Crystal & Space group & Theory & Result \\
\hline
monoclinic Cl$_{4}$Hg$_{2}$K$_{2}$O$_{3}$S & P2$_{1}$/m & r2SCAN meta-GGA & mean Bader charge on potassium atoms 0.89 e; mean Bader charge on mercury atoms 0.80 e; mean Bader charge on oxygen atoms -1.41 e; mean Bader charge on sulfur atoms 3.11 e; mean Bader charge on chlorine atoms -0.57 e \\
trigonal K$_{3}$Nb$_{2}$O$_{9}$Pa & P-3m1 & r2SCAN meta-GGA & mean Bader charge on potassium atoms 0.84 e; mean Bader charge on protactinium atoms 2.96 e; mean Bader charge on niobium atoms 2.89 e; mean Bader charge on oxygen atoms -1.25 e \\
monoclinic Np$_{2}$O$_{8}$Pb & C2/m & r2SCAN meta-GGA & mean Bader charge on lead atoms 1.58 e; mean Bader charge on neptunium atoms 2.94 e; mean Bader charge on oxygen atoms -0.93 e \\
monoclinic Ca$_{8}$PdRh$_{2}$ & Cm & r2SCAN meta-GGA & mean Bader charge on calcium atoms 1.12 e; mean Bader charge on rhodium atoms -3.24 e; mean Bader charge on palladium atoms -2.50 e \\
LiCaYS3 & C2/m & r2SCAN meta-GGA & mean Bader charge on lithium atoms 0.89 e; mean Bader charge on calcium atoms 1.55 e; mean Bader charge on yttrium atoms 2.02 e; mean Bader charge on sulfur atoms -1.49 e \\
orthorhombic GaIrRuY$_{2}$ & Imm2 & r2SCAN meta-GGA & mean Bader charge on yttrium atoms 1.64 e; mean Bader charge on ruthenium atoms -1.40 e; mean Bader charge on iridium atoms -1.85 e; mean Bader charge on gallium atoms -0.04 e \\
Ca6CrN5 & P63/mcm & r2SCAN meta-GGA & mean Bader charge on calcium atoms 1.42 e; mean Bader charge on chromium atoms 0.88 e; mean Bader charge on nitrogen atoms -1.88 e \\
Tl3LaY2Te6 & C2/m & r²SCAN+rVV10 & mean Bader charge on thallium atoms 0.50 e; mean Bader charge on lanthanum atoms 1.72 e; mean Bader charge on yttrium atoms 1.86 e; mean Bader charge on tellurium atoms -1.15 e \\